{"compound": "K2C3O4F6", "space_group": "Pnnm, no. 58", "method": "PBE0", "total magnetic moment per atom [Bohr magnetons per atom]": 0.0}
{"compound": "LuNi3Zn2", "space_group": "P6/mmm, no. 191", "method": "DFT-r2SCAN", "total magnetic moment per atom [Bohr magnetons per atom]": 0.0}